Computed values

At the PBEsol ΔSCF on r2SCAN+rVV10 geometries level, a Ru atom (bonded to 4 O, and to As of the surface) of intact adsorbed RuO4 on clean GaAs(110) (coverage 0.74 per nm²) (remark: not checked against measurements; partly dissociated, with a bond stretched by over 18%; a bond of the surface opens; less sure, as electrons probably drifted into a level that the hole pulls down; less sure for a transition metal in a compound) shows a ΔE_B(Ru 3d5/2) relative to Ru bound to 4 O in RuO4(g) of -7.04 eV.